First-principles data

pristine (101̄0) facet of β-phase Si₃N₄, etch step HCl(g) → Cl (on 1 Si) + H (on 1 N) (HCl splitting its H-Cl bond, starting over Si and N), 1.32 nm² surface cell by RPBE//r2SCAN+rVV10 (remark: not checked against measurements; other bonds change too) => energy of the same dissociation (from the separated reactants to its lowest product found, which may be bonded otherwise than in the equation) -3.65 eV
surface-fluorinated rutile TiO₂(110) with F coverages of 5.2 nm⁻² (terminal) and 5.2 nm⁻² (bridging), etch step *TiF + HF(g) → *TiF-F + H (on 1 O) (HF splitting its H-F bond), 1.15 nm² surface cell by ωB97M-V//r2SCAN+rVV10 (remark: not checked against measurements; an adsorbed atom ends beneath the surface; other bonds change too; sensitive to the slab's thickness; the surface is metastable, as it has a lower form) => energy of the same dissociation (from the separated reactants to its lowest product found, which may be bonded otherwise than in the equation) 0.15 eV
bare monoclinic HfO2(001), etch step ClF3(g) → ClF (near the surface, with no covalent bond to it) + F (on 1 Hf and 1 O) + F (on 2 Hf) (ClF3 breaking its Cl-F bond), 1.06 nm² cell by rev-vdW-DF2//r2SCAN+rVV10 (remark: not checked against measurements; the surface is metastable, as it has a lower form) => energy of the same dissociation (from the separated reactants to its lowest product found, which may be bonded otherwise than in the equation) -2.46 eV